| Formula | Case | Functional | Remark | Initial-state In 1s core-level shift (CLS) from the mean In binding energy in the defect-free film [eV] | Defect-induced initial-state shift in the In 1s binding energy of the same atom [eV] |
|---|---|---|---|---|---|
| amorphous oxide of In and Ga in the atomic ratio 2:1 | In atom (bonded to 6 O; 3.35 Å from the defect) at interstitial H (charge -1; as H on metal; nearest metals In at 1.9 Å, In at 2.0 Å, In at 2.3 Å, Ga at 3.2 Å and In at 3.3 Å) | r2SCAN | not checked against measurements; a learned potential made the glass; usually not the lowest form at this charge; without the cell's charged background, about 0.2 eV higher per unit of positive charge; with the core hole its sign may differ | 0.16 | 0.11 |